With GGA-PBEsol, we obtain for rhombohedral CrTi2HfN4 [R3m] (at 8 GPa) a DOS near EF (about ±0.2 eV) of 0.320 states/eV per atom, a spin polarization near EF of -22.33 % and a highest spin moment of any atom of 2.042 Bohr magnetons.